DFT (PBEsol) predicts that a neutral La vacancy in Ca2La3Sn3 (P63/mcm) (32-atom cell) has a D(E) averaged from about 0.4 eV below to about 0.4 eV above E<sub>F</sub> of 0.589 states/eV per atom. DFT (PBEsol) gives La<sub>2</sub>RhPtP<sub>2</sub> (P3m1) a D(E) averaged from about 0.4 eV below to about 0.4 eV above E<sub>F</sub> of 0.467 states/eV per atom. DFT (PBEsol) predicts that the (0001) surface of CrRu<sub>3</sub> (P6<sub>3</sub>/mmc) (8.4 Å film) has a surface energy γ of 2.78 J/m^2. DFT (LDA) predicts that a 2D form of CrSCl (P3m1) (1 layer) has a magnetization M of 1.00 Bohr magnetons per atom. HSE12s gives the (010) surface of CsSnF<sub>2</sub>Br (Cm) (7.1 Å film) a calculated electronic band gap of 4.07 eV. vdW-DF2 predicts that a P substitutional on Te (P<sub>Te</sub>) (site 1 of 3) in ordered Cd<sub>0.5</sub>Hg<sub>0.5</sub>S<sub>0.25</sub>Te<sub>0.75</sub> (Pmm2) (1 in 12) (remark: doubtful: it includes the strain energy of another functional's geometry) has a substitution energy of 1.14 eV. vdW-DF-C09 predicts that the (11-20) surface of YGa<sub>3</sub>Al<sub>2</sub> (P-3m1) (6.8 Å film) has a work function φ of 3.76 eV. DFT (PBEsol) gives a Bi substitutional on In (Bi<sub>In</sub>) in L12 Pt<sub>3</sub>In (1 in 8) a D(E) averaged from about 0.4 eV below to about 0.4 eV above E<sub>F</sub> of 0.625 states/eV per atom. DFT (r2SCAN) predicts that a (11-20) film of SrAu2Ga2Sn (about 9 Å thick) has a work function φ of 3.80 eV. PBEsol+DMFT gives Te substituting for S (next to 3 Sn) in VSn3S4Se4 (P2/m) (1 in 8) a largest long-lived d-shell local moment in the paramagnetic state of 1.146 μB and an instantaneous d-shell moment (maximum over sites) of 2.037 μB. DFT (r2SCAN) gives a Cu substitutional on Ni (Cu<sub>Ni</sub>) (5-fold site) in HfTi<sub>2</sub>Ni<sub>2</sub>Si<sub>3</sub> (Pm) (1 in 8) a substitution energy of 0.88 eV. DFT (PBEsol) predicts that the (110) surface of Ti4FeZn (P4/mmm) (8.3 Å film) has a work function φ of 4.19 eV. DFT (PBEsol) predicts that the (010) surface of LiMgCl<sub>2</sub>Br (P2<sub>1</sub>/m) (5.6 Å film) has an IP of 7.08 eV. DFT (r2SCAN) predicts that the (100) surface of CeNi<sub>2</sub>P<sub>2</sub> (I4/mmm) (5.8 Å film) (remark: doubtful: the cells may be in different spin or electronic states, so their differences needn't come from the stated change) has a D(E) averaged from about 0.2 eV below to about 0.2 eV above E<sub>F</sub> of 1.279 states/eV per atom. DFT (PBEsol) gives a Sn substitutional on Ge (Sn<sub>Ge</sub>) in β-NaFeO2-type ZnGeN<sub>2</sub> (1 in 8) a substitution energy of 1.23 eV. DFT (PBEsol) gives the (110) surface of Sc<sub>5</sub>Ag<sub>4</sub>In (P4/mmm) (4.8 Å film) a D(E) averaged from about 0.2 eV below to about 0.2 eV above E<sub>F</sub> of 1.266 states/eV per atom. HSE03 gives a (0001) film of MnIr2Al4 (about 13 Å thick (on the ordered crystal's own axes), with Ga for the outermost Al) a D(E) averaged from about 0.2 eV below to about 0.2 eV above E<sub>F</sub> of 0.326 states/eV per atom, a spin polarization ratio near the Fermi energy of -40.38 % and a maximum local spin moment of 3.887 μB. DFT (PBEsol) gives TaCu2Co3Al3 (Amm2) a formation energy per atom of -0.21 eV atom⁻¹. DFT (PBEsol) predicts that TaAu2Cu (P4/mmm) has an elastic stiffness coefficient c<sub>13</sub> of 179.8 GPa, an elastic stiffness coefficient c<sub>33</sub> of 209.4 GPa, an elastic stiffness coefficient c<sub>44</sub> of 110.6 GPa, a ν (Hill average) of 0.368, a polycrystalline longitudinal elastic wave velocity v<sub>l</sub> of 3.945 km/s and a transverse sound velocity v<sub>t</sub> of the polycrystalline aggregate of 1.804 km/s. DFT (PBEsol) predicts that Sc<sub>5</sub>SbP<sub>3</sub>Se (Cm) has a formation energy per atom of -1.46 eV atom⁻¹. r2SCAN+SOC predicts that the (010) surface of Hf<sub>3</sub>Rh<sub>2</sub>CuGaAl<sub>2</sub> (Amm2) (18.5 Å film) has a work function φ of 4.14 eV. DFT (r2SCAN) predicts that Co<sub>2</sub>Cu<sub>4</sub>AgAl (Pmm2) has a density ρ of 8.412 g/cc, an average nearest-neighbor distance ⟨d<sub>NN</sub>⟩ of 2.540 Å, an a of 2.674 Å, a lattice constant b of 3.510 Å, a unit-cell parameter c of 10.66 Å and an average distance from Cu to its 12 nearest neighbors of 2.594 Å. DFT (r2SCAN) predicts that GaSi<sub>3</sub>C<sub>3</sub>N (Pm) has an atomic volume of 10.5 Å^3/atom. hybrid DFT (HSE06) gives Co<sub>3</sub>Sn<sub>4</sub> (R-3m) (remark: doubtful: it includes the strain energy of another functional's geometry) a formation energy per atom of 0.26 eV atom⁻¹.